{"compound": "Ta2Mo3S5Se5", "space_group": "Cm", "system": "ultrathin sheet, 1-layer", "method": "rev-vdW-DF2", "remark": "doubtful", "work function [eV]": 5.59}